First-principles data

When Cl trapped at a vacancy of Mo in MoP (P-6m2) (Cl next to 2 Mo and 6 P) is calculated with r²SCAN, the vibrational energy ħω of Cl in the fixed host (lowest of three modes) is 32 meV, the vibrational energy ħω of Cl in the fixed host (middle of three modes) is 36 meV and the vibrational energy ħω of Cl in the fixed host (highest of three modes) is 48 meV.

We ran BEEF-vdW on rescaled rev-vdW-DF2 geometries on N penetration into Ti₅Si₃(0001) (Si/Ti termination) (2 N adatoms per cell (4.2 per nm²), the least tightly bound one going from its lowest-energy adsorbed state to its lowest-energy absorbed state up to 2.15 Å deep, the rest staying on the surface) (remark: not checked against measurements; metastable, as a structure with one of the layer's atoms under the surface lies lower; a whole plane shifted sideways, so it may depend on the slab's size; a lower route may have been missed; not the effective barrier, as the route passes a lower minimum that would trap the atom) and found that its energy of the saddle point relative to the starting site (without zero-point energy) is 0.76 eV.